DFT results

r2SCAN ΔSCF on r2SCAN+rVV10 geometries predicts that a C atom (bonded to 2 O and C, and to O and La of the surface) of intact adsorbed acetic acid on bare hexagonal La2O3(0001) (coverage 0.83 per nm²) (remark: not checked against measurements; at best metastable, as a reacted form is lower; a little less sure, as it converged slowly) has a C 1s core-level shift (CLS) from the line of C with bonds to 2 O and to C in gas-phase AcOH of -2.11 eV and a final-state contribution to the C 1s core-level shift relative to C bonded to 2 O and C in gas-phase AcOH of -2.07 eV.
r2SCAN+rVV10 predicts that anatase TiO2 with 1 La for Ti and 1 interstitial Li in 16 formula units (lowest arrangement found, stress-free, space group P1) (remark: not checked against measurements) has a mean La–X distance (X = bonded atom) of 2.338 Å, a shortest La bond length of 2.298 Å, a CN_eff(La) of 5.9, a maximum deviation of lanthanum from its ideal crystallographic position of 0.05 Å, a mean Ti–X distance (X = bonded atom) of 1.938 Å and a shortest Ti bond length of 1.718 Å.
r2SCAN molecular dynamics gives the recoil ejection of MoO4 from the surface of monolayer of MoS2, then modified (S replaced by 2 O: 11.5 per nm²) (kick along the outward normal to the group MoO4 as a whole with ligands that it shared with its neighbours, which has 2 Mo-O and 3 O-Mo bonds to the surface and whose Mo lies 1.85 Å below the highest atom, 1.40 nm² cell at 0 K, one trajectory after a recoil of 24.06 eV, the departing fragment being the kicked atoms with any ligands that hung on them, less any that have broken away) a Δz of the departing fragment at 85.38 fs of 3.53 Å, a Δz of the departing fragment at 101.88 fs of 4.04 Å, a Δz of the departing fragment at 118.45 fs of 4.50 Å, a Δz of the departing fragment at 141.22 fs of 5.03 Å, a Δz of the departing fragment at 164.05 fs of 5.52 Å and a Δz of the departing fragment at 173.51 fs of 6.14 Å.
r2SCAN ΔSCF on r2SCAN+rVV10 geometries gives a surface O atom (bonded to 2 Hf, and to Zr of the adsorbate; 0.1 Å above the adsorbate-free surface's top heavy atom) beside the adsorbed product of the step ZrCp(NMe2)3 → Zr(C5H5)(NMe2)2* + NMe2* on bare (-111) surface of monoclinic HfO2 (coverage 0.76 per nm²) (remark: its lab check passed, but had no case like this; the product may have lower forms) an O 1s core ionization energy (relative to the vacuum level of the surface with no adsorbate, calibrated using one experimental peak) of 535.34 eV, an O 1s BE shift from the substrate signal of -0.14 eV, an initial-state contribution to the substrate-referenced oxygen 1s binding-energy shift of -0.07 eV and a relaxation contribution to the O 1s chemical shift with respect to the substrate peak of -0.07 eV.
r²SCAN gives Se-substituted cubic BN (F-43m) ([Se] = 5.3×10²¹ cm⁻³, 6.25% of N sites) (periodic array of neutral dopants, at the undoped r2SCAN lattice, no spin-orbit coupling) (remark: not checked against measurements) a number of free electrons per dopant atom of 1.
LAK ΔSCF on r2SCAN geometries predicts that a Ga atom (with a share of the trapped electrons; neighbours O at 1.84, 1.88 and 1.91 Å; nearest metal In at 2.86 Å; 1.61 Å from the defect) at an O vacancy with one H 2.7 Å away (charge -1; as H on metal; the missing O was bonded to 3 In; the metals nearest to the vacant site are Ga at 1.6 Å, In at 2.1 Å, In at 2.1 Å, In at 2.2 Å and In at 3.9 Å) in a-In–Ga–Zn–O with cation ratio In:Ga:Zn = 10:1:1 (remark: not checked against measurements; a learned potential made the glass; it may ionize in a larger cell; metals trap two of the electrons, and in HSE06 such forms are almost never as stable as charge +1; without the cell's charged background, about 0.2 eV higher per unit of positive charge) has a Ga 2p XPS binding energy shift vs. the mean over Ga atoms in the defect-free film of -0.40 eV.
PBE0-D3(BJ)/SMD//B3LYP-D4 gives water-induced Si–O bond rupture in a low-κ organosilicate modeled as a Si(CH3)2(OH)-OH cluster in aqueous solution (3 further explicit waters, in pure water, associative path) (remark: this method missed its lab check) a Gibbs free energy of the reactant complex relative to the separated reactants at 25 °C of 8.1 kJ/mol, a first transition-state Gibbs energy referenced to infinitely separated reactants (silicon–oxygen bond formation and 3 hydrogen transfers, 25 °C) of 124.3 kJ/mol, a ΔG for forming the first intermediate, an adduct, from the separate reactants at 25 °C of 119.0 kJ/mol, a free energy of intermediate 2 (an adduct) with respect to the isolated reactants at 25 °C of 132.4 kJ/mol, a G(INT3, adduct) − G(separated reactants) at 25 °C of 120.1 kJ/mol and a TS4 free energy relative to the separate reactants at 25 °C (Si-O breaks, 3 H transfers) of 123.2 kJ/mol.
r2SCAN with half a core hole predicts that an O atom (neighbours Zn at 1.99 Å (which has 4 O), Zn at 2.03 Å (4 O), Zn at 2.05 Å (4 O), In at 2.11 Å (5 O)) in a-In–Ga–Zn–O with cation ratio In:Ga:Zn = 1:3:2 (defect-free, quenched sample 5, 1 eV broadening, energy scale calibrated to ZnO's measured peak) (remark: such values missed their lab check; a learned potential made the glass) has an oxygen K-edge XAS onset (0.25 Mb cross-section threshold) of 531.54 eV, an O K-edge XAS centroid (528–548 eV) of 538.65 eV, an energy of the 1st of 3 peaks in the oxygen K-edge X-ray absorption spectrum of 533.9 eV, a position of the 2nd of 3 oxygen K-edge absorption peaks of 536.6 eV and an energy of the 3rd of 3 peaks in the O K-edge XAS spectrum of 543.7 eV.